Calculated properties

## surface Co(CO)3(NO) splitting into Co(CO)3 and NO, all adsorbed, on Co/Si-terminated CoSi(100) precovered with 3.4 CO per nm², 1.17 nm² cell
rev-vdW-DF2 results
remark: this method missed its lab check on clean surfaces' barriers; an adsorbed state may be short-lived; it may split as it lands; the barrier may be too high, as the path starts above the reactants' lowest state
activation barrier from the adsorbed reactant: 0.52 eV

## AlCl4* → AlCl3* + Cl* on Al/Cu-terminated θ-CuAl2(101)
r2SCAN+rVV10//rev-vdW-DF2 results
remark: the same calculation in rev-vdW-DF2 missed its lab check
activation barrier from the adsorbed reactant: 0.09 eV

## the reaction Al(CH3)3* → Al(CH3)2* + CH3* on Al-terminated RuAl(100) precovered with 2.5 (EtCp) per nm², 1.61 nm² cell
optB88-vdW//rev-vdW-DF2 results
remark: the same calculation in rev-vdW-DF2 missed its lab check on clean surfaces' barriers; the barrier may be far too high, as the path may not begin at the reactant's lowest pose; the saddle has no imaginary mode on a rigid slab; the layer rearranges into a higher form than its reference, and a lower one may exist; the search may have missed a lower arrangement of the layer
activation barrier from the adsorbed reactant: 0.94 eV

## reaction Ru(EtCp)2* → Ru(EtCp)* + (EtCp)* on Ru(10-15) precovered with 5.9 NH per nm², 1.69 nm² cell
RPBE//rev-vdW-DF2 results
remark: the layer rearranges into a higher form than its reference, and a lower one may exist; an adsorbate's ring lies on the surface, and has nearly left its metal; an adsorbed state may be short-lived; the barrier may be too high, as the path starts above the reactants' lowest state; the search may have missed a lower arrangement of the layer; the reactant is unbound in this method, so this means little
activation barrier from the adsorbed reactant: 0.73 eV

## reaction Hf(N(CH3)2)Cp(NH)* → Hf(N(CH3)2)CpN* + H* on Hf/N-terminated HfN(100)
optB88-vdW//rev-vdW-DF2 results
remark: the same calculation in rev-vdW-DF2 missed its lab check; the barrier may be too low, as DFT didn't follow the whole path
activation barrier from the adsorbed reactant: 1.58 eV

## reaction N2H4* → 2 NH2* on Mo(321) precovered with 1.2 PhEt per nm², 1.67 nm² cell, PhEt: ethylbenzene
r2SCAN+rVV10//rev-vdW-DF2 results
remark: the same calculation in rev-vdW-DF2 missed its lab check on clean surfaces' barriers
activation barrier from the adsorbed reactant: 0.19 eV
reverse activation barrier from the separately adsorbed products: 4.03 eV

## decomposition of SiH2I2* into SiHI2* and H* over Si-terminated C54 TiSi2(111) with CH3CH(CH3)O preadsorbed at 4.4 × 10¹⁴ cm⁻², 1.36 nm² cell
r2SCAN+rVV10//rev-vdW-DF2 results
remark: the same calculation in rev-vdW-DF2 missed its lab check on clean surfaces' barriers; the surface itself rearranges; the layer rearranges into a lower form than its reference; an adsorbed state may be short-lived; the layer has a lower arrangement that the search missed; counts from the reactant's rearranged layer; the top may be too high, as its layer is in a higher form than the reactant's; the search may have missed a lower arrangement of the layer
activation barrier from the adsorbed reactant: 2.28 eV

## reaction NiCp(NO)* → Ni(cyclo[CCHCHCHCH])(NO)* + H* on Al/Ni-terminated NiAl(110) precovered with 10.7 H per nm², 0.94 nm² cell
r2SCAN+rVV10//rev-vdW-DF2 results
remark: the same calculation in rev-vdW-DF2 missed its lab check on clean surfaces' barriers; the layer rearranges into a higher form than its reference, and a lower one may exist; the barrier may be too high, as the path starts above the reactants' lowest state
activation barrier from the adsorbed reactant: 2.18 eV

## the reaction SiHCl3* → SiHCl2* + Cl* on Ni/Si-terminated NiSi(111) precovered with 0.6 iPr-dad per nm², 1.54 nm² cell, iPr-dad: 1,4-diisopropyl-1,4-diazabutadiene
r2SCAN+rVV10//rev-vdW-DF2 results
remark: the same calculation in rev-vdW-DF2 missed its lab check on clean surfaces' barriers; the path may rise further; only an estimate, as no saddle converged
activation barrier from the adsorbed reactant: 0.22 eV
reverse activation barrier from the separately adsorbed products: 1.93 eV

## the reaction Si3H8* → SiH3SiHSiH3* + H* on Si-terminated tetragonal WSi2(112) precovered with 9.6 Si per nm², 1.24 nm² cell
r2SCAN+rVV10//rev-vdW-DF2 results
remark: the same calculation in rev-vdW-DF2 missed its lab check on clean surfaces' barriers
activation barrier from the adsorbed reactant: 0.32 eV
energy of the transition state relative to the gas-phase reactant: -0.42 eV

## surface reaction Rh(CH2CHCH2)(CO)2(ads) → Rh(CH2CHCH)(CO)2(ads) + H(ads) on Al/Rh-terminated RhAl(110) initially covered with CH2CHCH2 at 2.0 per nm², 1.01 nm² cell
optB88-vdW//rev-vdW-DF2 results
remark: the same calculation in rev-vdW-DF2 missed its lab check on clean surfaces' barriers
activation barrier from the adsorbed reactant: 1.09 eV
energy of the transition state relative to the gas-phase reactant: -1.70 eV
energy of the transition state less that on the clean surface, both relative to the gas: 0.01 eV

## loss of one H atom from adsorbed PH2 to the Co/Si-terminated CoSi2(110) surface, leaving PH* and H*
r2SCAN+rVV10//rev-vdW-DF2 results
remark: the same calculation in rev-vdW-DF2 missed its lab check
activation barrier from the adsorbed reactant: 0.43 eV

## reaction AlH(CH3)2* → AlH(CH3)* + CH3* on Al/Sc-terminated Al3Sc(111) precovered with 2.5 (MeCp) per nm², 2.03 nm² cell
optB88-vdW//rev-vdW-DF2 results
remark: the same calculation in rev-vdW-DF2 missed its lab check on clean surfaces' barriers; the surface itself rearranges; the layer rearranges into a higher form than its reference, and a lower one may exist; may include a further rebuilding of the surface
activation barrier from the adsorbed reactant: 0.55 eV

## the reaction N2O* → NO* + N* on Rh(111) precovered with 1.9 (Cp) per nm², 1.57 nm² cell
RPBE//rev-vdW-DF2 results
remark: the reactant is unbound in this method, so this means little
activation barrier from the adsorbed reactant: 0.29 eV

## *Mo(CO)5 → *Mo(CO)4 + *CO on β-Mo2N(001) (Mo/N-terminated)
rev-vdW-DF2 results
remark: this method missed its lab check; only an estimate, as no saddle converged
activation barrier from the adsorbed reactant: 0.06 eV

## Al(CH3O)I2* → AlI2* + CH3O* on D0₂₃ ZrAl3(110) (Al-terminated)
rev-vdW-DF2 results
remark: this method missed its lab check
activation barrier from the adsorbed reactant: 0.73 eV
energy of the transition state relative to the gas-phase reactant: -2.32 eV